At the BEEF-vdW level, TiSe2Br2 (space group C2/m) shows a directionally averaged hole effective mass (harmonic mean) of 2.858 mₑ.
At the LDA level, Sr2TeBr2 (space group R-3m) shows a directionally averaged hole effective mass (harmonic mean) of 0.614 mₑ, a polycrystalline shear modulus in the Voigt-Reuss-Hill approximation of 10.04 GPa, a polycrystalline Young's modulus (Hill) of 25.95 GPa, a C11 of 47.32 GPa and a C12 of 14.65 GPa.